First-principles data

At the r²SCAN level, B1 HoN (at T = 600 K) shows an upper cut-off frequency enclosing 50% of the integrated spectral thermal conductivity κ(ω) for 100 nm grains of 126 cm⁻¹ and an upper cut-off frequency enclosing 90% of the integrated spectral thermal conductivity κ(ω) for 100 nm grains of 360 cm⁻¹.
According to r²SCAN, SrCaCr2O8 [I-4m2] (at 300 K) has an upper cut-off frequency enclosing 50% of the integrated spectral thermal conductivity κ(ω) for 100 nm grains of 61 cm⁻¹ and an upper cut-off frequency enclosing 90% of the integrated spectral thermal conductivity κ(ω) for 100 nm grains of 163 cm⁻¹.
According to r²SCAN, ZnCrN2 [Pna2_1] (at T = 300 K) has an upper cut-off frequency enclosing 50% of the integrated spectral thermal conductivity κ(ω) for 100 nm grains of 92 cm⁻¹ and an upper cut-off frequency enclosing 90% of the integrated spectral thermal conductivity κ(ω) for 100 nm grains of 218 cm⁻¹.
According to r²SCAN, Ca2MgN2 [P2_1/c] (at T = 600 K) has an upper cut-off frequency enclosing 50% of the integrated spectral thermal conductivity κ(ω) for 100 nm grains of 76 cm⁻¹ and an upper cut-off frequency enclosing 90% of the integrated spectral thermal conductivity κ(ω) for 100 nm grains of 220 cm⁻¹.